Simulation summary

Within r²SCAN+rVV10, the GaN(0001) surface precovered with 3/4 ML OH and 1/4 ML H2O atop Ga, with 7.6 HCl per nm² then adsorbed (1.05 nm² cell) (remark: a rebuilt layer, which a real surface needn't reach; from a provisional projection; the polar slab has an unscreened field; the starting surface has a lower form) is found to have a mean Cl-Ga ICOHP (added Cl bonded to 1 Ga) of -6.16 eV and a mean Cl-Ga bond order ICOBI (added Cl bonded to 1 Ga) of 0.75.